Computed values

compound & symmetry & case & theory & remark & result \\
\hline
Ge$_2$BiSb$_3$Se$_8$ & Cm, #8 & - & rev-vdW-DF2 & - & mean radius of the first coordination shell around the selenium site 2.922 Å \\
Ti$_3$MoSi$_4$ & Pm, #6 & - & PBE & - & atomic volume 14.7 Å³/atom \\
Cs$_4$HfZrI$_{12}$ & R$\bar{3}$m, #166 & - & PBEsol & - & G$_{Hill}$ 6.00 GPa; Hill-averaged Young's modulus 15.23 GPa; second-order elastic constant C$_{11}$ 20.17 GPa; second-order elastic constant C$_{12}$ 7.04 GPa; second-order elastic constant C$_{13}$ 5.80 GPa \\
CuPt-ordered GaAlAs$_2$ & R3m, #160 & at 1 GPa & PBEsol & without LO-TO splitting & highest optical phonon frequency at Γ 364 cm-1 \\
Na$_3$IrMn$_2$O$_6$ & C2/m, #12 & - & PBE+U & - & magnetic moment per atom 0.67 μB per atom \\
Zn$_2$Re$_2$O$_7$ & Fd$\bar{3}$m, #227 & - & PBEsol & - & atomic volume 11.6 Å³/atom \\
RbF & F$\bar{4}$3m, #216 & - & WC & doubtful: it includes the strain energy of another functional's geometry & E − E$_{rocksalt}$ 70.22 meV per atom \\
PdCoSi$_4$ & P4/mmm, #123 & - & PET-OMAD-S (machine-learned potential) & - & softest optical mode frequency at q = 0 (negative if unstable) 145.2 cm-1 \\